Simulation summary

| Compound | Case | Functional | Remark | ΔφBn on switching P from pointing toward the electrode to pointing away from it [eV] |
|---|---|---|---|---|
| a shorted capacitor of polar (Pca21) Hf0.5Zr0.5O2 (111) between Ru(0001) electrodes | 6 cation planes thick, ordered alloy, hcp Ru strained to fit the film, abrupt single-domain model, polarization counted from cubic fluorite, with 1 O removed for each outermost cation at its top interface, at the bottom electrode | TASK on r2SCAN+rVV10 geometries | the same calculation in r2SCAN+rVV10 missed its lab check; includes any change in the interface's bonding | -0.26 |
| ferroelectric t-KNbO3(001) (P4mm) between (001)-oriented gold plates with no voltage across them | 17 cation planes thick, ending in NbO2, fcc Au strained to fit the film, abrupt single-domain model | TASK on r2SCAN+rVV10 geometries | the same calculation in r2SCAN+rVV10 missed its lab check; sensitive to the k-mesh; carriers spilled into the film in r2SCAN+rVV10, so barriers and fields reflect a pinned band edge, not the interface; includes any change in the interface's bonding | 0.05 |
| metal-ferroelectric-metal stack of (001)-oriented Pca2_1 Hf0.5Zr0.5O2 and Si-terminated CoSi2(001) at zero bias | 8 cation planes thick, ordered alloy, fluorite-type CoSi2 strained to fit the film, abrupt single-domain model, polarization counted from cubic fluorite | RPBE on r2SCAN+rVV10 geometries | the same calculation in r2SCAN+rVV10 missed its lab check; the electrode is strained by up to 5.1%; includes any change in the interface's bonding | 0.08 |
| wurtzite AlN(0001) thin-film capacitor with its top and bottom V(110) electrodes shorted together | 8 cation planes thick, bcc V strained to fit the film, abrupt single-domain model | LDA on r2SCAN+rVV10 geometries | the same calculation in r2SCAN+rVV10 missed its lab check; includes any change in the interface's bonding | -0.94 |